dissociation of adsorbed MoO₂Br₂ into adsorbed MoOBr₂ and O on H-precovered Mo(321) (10.8 H atoms per nm²), 1.11 nm² cell by harmonic transition-state theory on r2SCAN+rVV10//rev-vdW-DF2 (remark: the same calculation in rev-vdW-DF2 missed its lab check on clean surfaces' barriers; may be too fast, as any rise to the separated fragments isn't counted; further bonds break past the saddle) => log10 of the reaction probability per collision from the gas (300 °C, if the layer doesn't block it) 0.0
decomposition of surface-bound CH₃CH₂I to surface-bound C₂H₅ and I on Ru(0001) with 5.9 coadsorbed CH₃ per nm², 1.02 nm² cell by harmonic transition-state theory on optB88-vdW//rev-vdW-DF2 (remark: the same calculation in rev-vdW-DF2 missed its lab check on clean surfaces' barriers; any barrier to entering the layer is left out) => log10 of the reaction probability per collision from the gas (300 °C, if the layer doesn't block it) 0.0
the reaction CH3CH2I* → C2H5* + I* on Rh(111) precovered with 1.3 hfac per nm², 1.57 nm² cell, hfac: hexafluoroacetylacetonate by harmonic transition-state theory on r2SCAN+rVV10//rev-vdW-DF2 (remark: the same calculation in rev-vdW-DF2 missed its lab check on clean surfaces' barriers; any barrier to entering the layer is left out; the slab's lower magnetic state isn't used; further bonds break past the saddle) => log10 of the reaction probability per collision from the gas (300 °C, if the layer doesn't block it) 0.0
the reaction Ir(EtCp)(cod)* → Ir(cyclo[C(CHCH3)CHCHCHCH])(cod)* + H* on Ir(111) precovered with 5.6 CO per nm², 1.61 nm² cell, cod: 1,5-cyclooctadiene by harmonic transition-state theory on r2SCAN+rVV10//rev-vdW-DF2 (remark: the same calculation in rev-vdW-DF2 missed its lab check on clean surfaces' barriers; the barrier may be too high, as the path starts above the reactants' lowest state; any barrier to entering the layer is left out; only an estimate, as no saddle converged; may be too fast, as any rise to the separated fragments isn't counted) => log10 of the reaction probability per collision from the gas (300 °C, if the layer doesn't block it) 0.0